Simulation summary

CsAgSe4 (P2_12_12_1, orthorhombic), (001)-oriented surface, 13.9 Å film by DFT (r2SCAN) → EA 2.64 eV
ordered Cd0.2Hg0.8Te (I-4m2, tetragonal), (100)-oriented surface, 9.2 Å film by DFT (PBEsol) → EA 4.27 eV